Calculated properties

With r2SCAN+U, we obtain for the Dy₂Mo₂O₇(100) surface (I4₁/a, No. 88) (terminated by a half layer of O, with a half layer of DyMo, a half layer of O and DyMoO₃ beneath) a surface relaxation Δz of the outer O atoms (relative to the slab center, outward positive) of -0.16 Å.
Calculations on the Cu₂MnGaS₄(001) surface (I4̄2m, No. 121) (terminated by a half layer of Cu, with 2 S beneath) with r2SCAN meta-GGA yield a surface relaxation Δz of the outer Cu atoms (relative to the slab center, outward positive) of -1.17 Å.
With r2SCAN+rVV10, we obtain for the K₂NaGaP₂(010) surface (Ibam, No. 72) (K-terminated, with P beneath) a surface relaxation Δz of the outer K atoms (relative to the slab center, outward positive) of 0.01 Å.
With r2SCAN+rVV10, we obtain for the C₁₀H₁₂CdN₄O₄(010) surface (P1̄, No. 2) (H-terminated, with C, 2 H and C beneath) a surface relaxation Δz of the outer H atoms (relative to the slab center, outward positive) of 0.08 Å.
With r2SCAN meta-GGA, we obtain for the (001) surface of Nb2RhPt (I4/mmm) (ending in half a plane of RhPt over 2 Nb) a surface relaxation Δz of the outer Rh atoms (relative to the slab center, outward positive) of -0.21 Å and a surface relaxation Δz of the outer Pt atoms (relative to the slab center, outward positive) of -0.17 Å.
With r2SCAN meta-GGA, we obtain for the MgIn₂N₂(101̄1) surface (R3̄m, No. 166) (In-terminated, with N beneath) a surface relaxation Δz of the outer In atoms (relative to the slab center, outward positive) of 0.38 Å.
With r2SCAN+rVV10, we obtain for the (0001) surface of ScSb3Te6 (R-3m) (ending in Te over 3 Te) a surface relaxation Δz of the outer Te atoms (relative to the slab center, outward positive) of 0.00 Å.
With r2SCAN meta-GGA, we obtain for the (100) surface of Zn2GeAs4 (Pnma) (ending in As over Zn2GeAs) a surface relaxation Δz of the outer As atoms (relative to the slab center, outward positive) of 0.05 Å.
With r2SCAN meta-GGA, we obtain for the (10-1) surface of Cu2MoO5 (C2/m) (ending in O over O) a surface relaxation Δz of the outer O atoms (relative to the slab center, outward positive) of 0.02 Å.
Calculations on the ZrTe₃(101) surface (P2₁/m, No. 11) (Te-terminated, with Te and Te beneath) with r2SCAN+rVV10 yield a surface relaxation Δz of the outer Te atoms (relative to the slab center, outward positive) of 0.02 Å.
With r2SCAN meta-GGA, we obtain for the Hf₃NbC₂N₂(101̄1) surface (R3̄m, No. 166) (terminated by a half layer of Nb, with N beneath) a surface relaxation Δz of the outer Nb atoms (relative to the slab center, outward positive) of -0.28 Å.
Calculations on the (001) surface of BaPdSn (P21/c) (ending in BaSn over Pd) with r2SCAN meta-GGA yield a surface relaxation Δz of the outer Ba atoms (relative to the slab center, outward positive) of -0.02 Å and a surface relaxation Δz of the outer Sn atoms (relative to the slab center, outward positive) of 0.00 Å.
Calculations on the ErMgPd(101̄0) surface (P6̄2m, No. 189) (Er-terminated, with Pd beneath) with r2SCAN meta-GGA yield a surface relaxation Δz of the outer Er atoms (relative to the slab center, outward positive) of -0.20 Å.
With r2SCAN meta-GGA, we obtain for the (100) surface of ScRhSi (Pnma) (ending in Sc over Rh) a surface relaxation Δz of the outer Sc atoms (relative to the slab center, outward positive) of -0.24 Å.
With r2SCAN meta-GGA, we obtain for the Rb₂PtC₂(213̄0) surface (P3̄m1, No. 164) (Rb-terminated, with PtC₂ beneath) a surface relaxation Δz of the outer Rb atoms (relative to the slab center, outward positive) of -0.05 Å.
Calculations on the Zr₃TaC₄(110) surface (Pm3̄m, No. 221) (terminated by a half layer of Zr₂C₂, with ZrTaC₂ beneath) with r2SCAN meta-GGA yield a surface relaxation Δz of the outer Zr atoms (relative to the slab center, outward positive) of -0.18 Å and a surface relaxation Δz of the outer C atoms (relative to the slab center, outward positive) of -0.23 Å.